{"compound": "CH3OH* dissociation to CH3O* + H* on Cl/Mo(321) with 7.2 Cl atoms/nm²", "system": "1.11 nm² surface supercell", "method": "harmonic transition-state theory on r2SCAN+rVV10//rev-vdW-DF2", "remark": "the same calculation in rev-vdW-DF2 missed its lab check on clean surfaces' barriers; any barrier to entering the layer is left out", "log10 of the reactive uptake coefficient at 300 °C, excluding site blocking by the layer": 0.0}
{"compound": "polar o-HfO2 co-doped on the cation sublattice with Y (6.25%) and Nb (6.25%)", "system": "(001)-oriented film at 0% epitaxial strain, biaxial, one Hf28Y2Nb2O64 special quasirandom structure, uniform switching through the t-phase", "method": "DFT-r2SCAN", "remark": "the same calculation in r2SCAN+rVV10 missed its lab check; real films switch at far lower fields", "intrinsic Ec from the steepest slope of the path (forward) [MV/cm]": 14.1, "backward intrinsic coercive field (maximum-slope estimate from the switching path) [MV/cm]": 15.2}
{"compound": "clean W(110) surface after uptake of 14.2 S atoms/nm²", "system": "reaction H2S(g) → S(surface) + H2(g), surface unit cell of 0.85 nm²", "method": "RPBE//r2SCAN+rVV10", "remark": "r2SCAN+rVV10 missed its lab check; a rebuilt layer, which a real surface needn't reach", "average ΔE of reaction over the coverage range from zero to the present coverage [eV]": -1.28}
{"compound": "MoO2Cl2 on (2×2)-reconstructed GaAs(100) terminated in As–S bonded pairs", "system": "intact molecule, surface coverage 0.78 nm^-2", "method": "ωB97M-V//r2SCAN+rVV10", "remark": "not checked against measurements", "binding energy to the surface (negative if bound) [eV]": -0.80}
{"compound": "zinc-blende GaSb", "space_group": "F-43m", "system": "Ba on Ga's site", "method": "r2SCAN+rVV10 with HSE06 band edges", "remark": "an unsure finite-size correction; not converged with the cell's size; spin-orbit coupling matters here, and is left out; a charge may not be stable; this method missed its lab check", "(1+/0) donor level above the valence band [eV]": 0.18, "donor ionization energy (1+/0) [eV]": 0.69, "acceptor ionization energy (0/1−) [eV]": 0.38, "(0/1−) acceptor level below the conduction band [eV]": 0.50}
{"compound": "isolated W adatom on Cu(100) whose top layer contains Zn at a fraction of 1/4", "method": "r2SCAN+rVV10", "remark": "this method missed its lab check on metal adatoms; functionals disagree on its spin; the added element's arrangement is assumed; one such structure, met by chance", "Ead from the free atom, after surface incorporation or rearrangement [eV]": -4.927}
{"compound": "cubic Y2O3", "space_group": "Ia-3", "system": "nearest-neighbor V(O)–F(O) pair, charge 0, spin 1/2, about C1 symmetry, nucleus: Y with 6 O at 2.26 to 2.34 Å, 3.75 Å from the atom with the most spin", "method": "DFT-HSE06", "remark": "hardly checked against measurements for such a metal; the orbital term is left out, and may be large; the isotropic part lacks core polarization", "isotropic HFCC of ⁸⁹Y [MHz]": -12.5, "⁸⁹Y dipolar hyperfine coupling constant T (A∥ = A_iso + 2T) [MHz]": -0.92}
{"compound": "single-layer MoS2 nanosheet", "system": "one impact of a neutral 25 eV Xe atom, incident along the normal, aimed at a point 0.1 Å from the highest Mo atom, on a line that passes 1.77 Å from S at the top and 1.80 Å from S at the top, slab at 0 K", "method": "r2SCAN molecular dynamics", "remark": "not checked against measurements; a longer run might end differently; one trajectory, not a mean", "number of ruptured substrate bonds in the final configuration": 0.00}
{"compound": "freestanding (100)-oriented ZrO2 thin film 6 cation layers thick, cut from the ferroelectric orthorhombic Pca2_1 phase", "system": "clean 1×2 slab, polar direction c, 1 V_O and 2 substitutional Lu on Zr sites per 51 Å² cell, dopants in cation layer 2 (surface = 1)", "method": "PBEsol on r2SCAN+rVV10 geometries", "remark": "the same calculation in r2SCAN+rVV10 missed its lab check; the doped film is only metastable; the doped film is only metastable with the dopants in the middle; includes a rearrangement of a face with the dopants in the middle", "ΔE_seg(Lu) relative to the middle of the film, < 0 if favorable [eV per Lu]": -0.092}
{"compound": "zinc-blende GaP", "space_group": "F-43m", "system": "Si on Ga's site next to a vacancy of P, charge -1, spin 1/2, about C1 symmetry, nucleus: Ga with 4 P at 2.35 to 2.37 Å, 4.0 Å from the atom with the most spin", "method": "PBEsol on HSE06 geometries", "remark": "a lower, rearranged state exists; the isotropic part lacks core polarization", "isotropic hf interaction constant a of ⁶⁹Ga [MHz]": 101, "⁶⁹Ga anisotropic hyperfine parameter b (A∥ = a + 2b) [MHz]": 5.75}
{"compound": "lone Ru adatom on a single pseudomorphic Ru layer supported on Ta(110)", "method": "transition-state theory on RPBE", "remark": "not checked against measurements; the adatom is partly embedded, or the surface buckles under it; the clean slab's structure differs between functionals; the added element's arrangement is assumed; the prefactor is assumed, and may be tenfold off", "exchange rate per path with a surface atom at 25 °C [s⁻¹]": 200000, "exchange rate per path with a surface atom at 100 °C [s⁻¹]": 8.1e+06, "exchange rate per path with a surface atom at 250 °C [s⁻¹]": 5.9e+08, "exchange rate per path with a surface atom at 400 °C [s⁻¹]": 6.8e+09}
{"compound": "Al(CH3)2 adsorbed on Al-terminated RuAl(100) precovered with 1.9 dmbd per nm²", "system": "1.61 nm² cell, dmbd: 2,3-dimethylbutadiene", "method": "rev-vdW-DF2", "remark": "the program warned about an electronic state", "net adsorbate charge (Bader partitioning of the electron density) [e]": 0.47, "change in surface work function after adsorption [eV]": -0.09, "highest adsorbate normal-mode frequency (harmonic approximation) [cm-1]": 3022}